First-principles data

Within LDA, CoNi2Sn4 (C2/m) is found to have a dimensionless spin-fluctuation-mediated repulsion μₛ of 0.20. Within HSE06, RbCu3Se2 (P-3m1) is found to have a net magnetization of 0.00 μB per atom. PZT 50/50 (P4mm) was studied in DD-RSH-CAM with spin-orbit coupling, where its offset of the lowest direct gap above the band gap calculated with DD-RSH-CAM equals 0.46 eV. Within r2SCAN+rVV10, bismuth triazide (P-1) is found to have a modulus of rigidity (G) of 15 GPa and a modulus of elasticity in tension of 37 GPa. indium titanate (Pnma) (temperature: 300, grain: 20, mass of: In, mass: 45.0) was studied in Boltzmann equation in r2SCAN, with In's mass set to 45, where its r2SCAN Boltzmann-transport lattice thermal conductivity κ_lat at room temperature, averaged over x, y and z, with the mass of one element artificially changed equals 6.08 W/(m K), its maximum directional κL at room temperature from the r2SCAN phonon Boltzmann transport equation with one element's mass modified equals 7.18 W/(m K), its lattice thermal conductivity along the least conductive direction at room temperature (BTE, r2SCAN, one element's atomic mass modified) equals 5.38 W/(m K), its κ_lat anisotropy ratio (max/min) at room temperature from the r2SCAN phonon BTE with mass substitution on a single element equals 1.33, its κ_lat (avg., isotopically pure, 300 K, r2SCAN-BTE, mass of one element modified) equals 6.10 W/(m K) and its average phonon linewidth-to-frequency ratio at room temperature from the r2SCAN Boltzmann transport equation with the mass of one element modified equals 3.22 %. K2ZnTe2 (Ibam) was studied in derived from AMSET without the carriers' screening of phonons (r2SCAN's bands fitted to HSE06's, with spin-orbit coupling), and from the phonons' Boltzmann equation (r2SCAN), where its n-type zT_max at 600 K with κ_lat extrapolated from 300 K equals 0.3564. MgZnSi2P4 (I-4) was studied in r2SCAN, where its lattice thermal conductivity along the most conductive direction at room temperature (BTE, r2SCAN) equals 19.56 W/(m K). CaGa2P2 (P6_3/mmc) (bands: hse06, direction: fastest, kelvin: 300, field: 100, length: 50, alpha: 0) was studied in ensemble Monte Carlo (on r2SCAN's valleys corrected by HSE06, with an input set by hand) (remark: with an input chosen by hand, still rising where the simulation ends), where its maximum electron drift velocity equals 1.43 10⁷ cm/s. InAlSeS2 (Cc) (start: r²SCAN, carriers: electrons) was studied in G₀W₀@r2SCAN, where its minimum eigenvalue of the G0W0 electron effective mass tensor equals 0.25 m₀, its G0W0 electron effective mass along the heaviest direction equals 0.32 m₀, its G0W0 electron density-of-states effective mass equals 0.28 m₀, its assured m*_DOS,e (G₀W₀) equals 0.28 m₀, its G₀W₀ conduction-band complexity factor equals 1 and its assured electron Fermi-surface complexity factor Nv*K* at the G₀W₀ level equals 1. Dy9Al5S21 (R3) was studied in HSE06 (remark: 4f levels left out), where its calculated band gap equals 3.31 eV. Ba(BF4)F (P2_1/m) was studied in r2SCAN, where its atomic volume equals 13.6 A^3/atom. Within r2SCAN, CaMnGe (P4/nmm) is found to have a formation energy per atom of -0.63 eV per atom. Within r2SCAN+U, Mn13Fe11O32 (P-1) is found to have a formation energy per atom of -1.89 eV per atom. Within r2SCAN+U, Bi2FeGaO6 (P1) is found to have a B0 of 84 GPa. Within HSE06, Cu2MoO5 (C2/m) is found to have a calculated smallest direct gap of 3.26 eV, a calculated energy gap including spin-orbit interaction of 3.18 eV, a ρ of 4.57 g/cc and an energy above the convex hull of competing phases of 24 meV per atom. MgCdSi2As4 (I-4) was studied in r2SCAN+rVV10, where its B0 equals 69 GPa.